{"compound": "K2NiF4-type Ca2GeO4", "space_group": "I4/mmm", "system": "biaxially strained by -0.75% in the (001) plane", "method": "rigid-ion Morse (force field)", "energy difference ΔE with respect to the unstrained lattice [meV atom⁻¹]": 1.083, "mean biaxial stress (tension positive) [GPa]": -2.012}
{"compound": "h-ZrRuP", "space_group": "P-62m", "system": "+1% equibiaxial strain in (11-20), other strain components zero", "method": "r²SCAN", "average distance from each atom to its closest neighbor [Å]": 2.555, "minimum first-shell coordination distance d_min of Ru [Å]": 2.480, "longest Ru–neighbour distance in the first coordination sphere [Å]": 3.046}
{"compound": "Na2SeO4", "space_group": "Cmcm", "system": "uniaxial strain ε = +1.5% along [010]", "method": "GGA-PBEsol", "computed band gap [eV]": 3.31}
{"compound": "InSiTe3", "space_group": "P-31m", "system": "[11-20], [1-100] shear strain component = +1.5%", "method": "r2SCAN+D3(BJ)", "average distance from each atom to its closest neighbor [Å]": 2.565, "minimum first-shell coordination distance d_min of Si [Å]": 2.308, "longest Si–neighbour distance in the first coordination sphere [Å]": 2.512}